DFT results

1. Mg on Ga's site with added H near the interface of Al2O3 on Al0.25Ga0.75N(0001), 3.5 Å into the Al0.25Ga0.75N from interface 1, the Ga face, (0001), of Al0.25Ga0.75N against Al2O3: DFT-HSE06 (remark: one site in one model; shallow levels aren't counted; its depth differs with its charge) q (E_VBM ≤ E_F ≤ E_CBM, Al₀.₂₅Ga₀.₇₅N) 0.00 e
2. Al_Si defect near the interface of SiO₂ with the polar faces of Al₀.₂₅Ga₀.₇₅N, depth 3.8 Å in a-SiO₂ from interface 2 with the N face (0001̄) of Al₀.₂₅Ga₀.₇₅N, site with 4 O neighbours: TASK (remark: one site in one model; shallow levels aren't counted) q (E_VBM ≤ E_F ≤ E_CBM, Al₀.₂₅Ga₀.₇₅N) -1 e